Crystal  Space group  Case  Theory  Remark  Result
4H-carborundum  P63mc  point defect Mg_{Si}, 4H polytype, charge +1, C3v symmetry, local vibrational mode: the 3rd highest of 3, mostly of atoms other than the defect's Mg, in a phonon gap  r²SCAN  its lab check passed, but had no case like this  harmonic isotopic frequency shift on replacing ²⁴Mg with ²⁶Mg at the defect's Mg site -0.7 cm-1
wurtzite GaN  P63mc  B on Ga's site next to Ca on Ga's site, charge 0, Cs symmetry, local vibrational mode: the 6th highest of 9, mostly of atoms other than the defect's B, in a phonon gap  r²SCAN  its lab check passed, but had no case like this  harmonic ¹⁴N → ¹⁵N isotope shift for an N atom 1.54 Å from the defect B atom -8.4 cm-1